At the HSE06 hybrid DFT level, a neutral manganese monovacancy in Ag2MnGeS4 (space group I-4) (32-atom host supercell) shows a calculated widest gap in the density of states around E_F of 2.024 eV, a calculated electronic gap between occupied and empty levels of 0.000 eV, a net spin magnetic moment per cell of 3 μ_B and a max. atomic spin moment m_s of 4.461 μ_B.
According to HSE06 hybrid DFT, NaAg2BiBr6 (space group R3) has a calculated widest gap in the density of states around E_F of 3.615 eV and a calculated electronic gap between occupied and empty levels of 3.615 eV.